First-principles data

Calculations on a Ru atom (in C10H9Ru; bonded to 8 C, and to 2 Al and 2 Ru of the surface) of reacted RuCp2 (split into C10H9Ru (on Al and Ru) and H (on Ru)) on bare RuAl (110) substrate (adsorbed at a surface density of 1.00 × 10¹⁴ per cm²) with PBEsol ΔSCF on r2SCAN+rVV10 geometries (remark: its lab check passed, but had no case like this; other products may be lower; less sure for a transition metal in a compound) yield a ΔE_B(Ru 3d5/2) relative to the substrate line of 1.32 eV.
Calculations on a Ru atom (bonded to 7 C, and to 3 W of the surface) of intact adsorbed (2,4-dimethylpentadienyl)(ethylcyclopentadienyl)ruthenium on W(110) (clean surface) (adsorbed at a surface density of 0.88 × 10¹⁴ per cm²) with PBEsol ΔSCF on r2SCAN+rVV10 geometries (remark: not checked against measurements; partly dissociated, with a bond stretched by over 18%; less sure for a transition metal in a compound) yield a core-level Ru 3d5/2 binding-energy shift (relative to Ru bonded to 10 C in gaseous Ru(EtCp)(dmpd), after adding the adsorbate-free surface's work function) of -0.61 eV.
With RPBE ΔSCF on r2SCAN+rVV10 geometries, we obtain for a Ru atom (in C9H10O3Ru; bonded to 4 C and O, and to 2 Ru of the surface) of reacted tricarbonyl(2,3-dimethylbutadiene)ruthenium (split into C8H10O2Ru (on Ru) and CO (on Ru)) on Ru(0001) (clean surface) (adsorbed at a surface density of 0.99 × 10¹⁴ per cm²) (remark: not checked against measurements; other products may be lower; less sure for a transition metal in a compound) a core-level Ru 3d5/2 binding-energy shift (relative to Ru bonded to 7 C in gaseous Ru(dmbd)(CO)3, after adding the adsorbate-free surface's work function) of -2.13 eV.
Calculations on a Ru atom (bonded to 7 C) of intact adsorbed tricarbonyl(2,3-dimethylbutadiene)ruthenium on hydroxylated m-HfO2(-111) slab with 2.3 singly coordinated and 2.3 bridge-bonded OH groups per nm² of surface (adsorbed at a surface density of 0.76 × 10¹⁴ per cm²) with r2SCAN ΔSCF on r2SCAN+rVV10 geometries (remark: not checked against measurements; less sure for a transition metal in a compound) yield a core-level Ru 3d5/2 binding-energy shift (relative to Ru bonded to 7 C in gaseous Ru(dmbd)(CO)3) of 0.08 eV, an initial-state part of the Ru 3d5/2 shift (relative to Ru bonded to 7 C in gaseous Ru(dmbd)(CO)3) of 0.97 eV and a final-state (screening) part of the Ru 3d5/2 shift (relative to Ru bonded to 7 C in gaseous Ru(dmbd)(CO)3) of -0.89 eV.